DFT results

formula	space group	system	method	remark	result
Rh(111) with a single adatom	-	added Rh atom (originally bonded to 3 Rh) carrying 2 hfac, periodic surface cell, 1.55 nm² in area	r2SCAN+rVV10	crowded by its periodic images; its electronic state is in doubt; r2SCAN+rVV10's magnetism here may be an artefact	Bader partial charge on the rhodium atom 0.92 e; overall QTAIM (Bader) charge of the ligands -2.59 e; Δz(Rh), outward positive 0.25 Å; smallest bond length linking the rhodium atom to the surface 2.61 Å; number of remaining Rh–surface bonds 2
alpha-Al2O3	R-3c	Rh on Al's site	r2SCAN	-	QTAIM charge of the Rh atom with the defect in the +3 charge state 1.96 e; QTAIM charge of the Rh atom with the defect in the +2 charge state 1.84 e; QTAIM charge of the Rh atom with the defect in the +1 charge state 1.65 e; QTAIM charge of the Rh atom with the defect in the 0 charge state 1.34 e; QTAIM charge of the Rh atom with the defect in the -1 charge state 0.97 e; QTAIM charge of the Rh atom with the defect in the -2 charge state 0.55 e
zinc-blende InAs	F-43m	Rh on In's site	r2SCAN+rVV10	-	QTAIM charge of the Rh atom with the defect in the +1 charge state -0.03 e
h-boron nitride	P6_3/mmc	rhodium dopant on a boron site (RhB)	r2SCAN+rVV10	-	QTAIM charge of the Rh atom with the defect in the +2 charge state 1.23 e; QTAIM charge of the Rh atom with the defect in the +1 charge state 1.13 e; QTAIM charge of the Rh atom with the defect in the 0 charge state 0.93 e; QTAIM charge of the Rh atom with the defect in the -1 charge state 0.71 e; QTAIM charge of the Rh atom with the defect in the -3 charge state 0.27 e